r²SCAN+rVV10 gives Ru/Pt(2 ML)/Ru(0001) with the overlayer pseudomorphic, single adatom (remark: the added element's arrangement is assumed) an energy cost of moving from the fcc to the hcp hollow of 0.072 eV.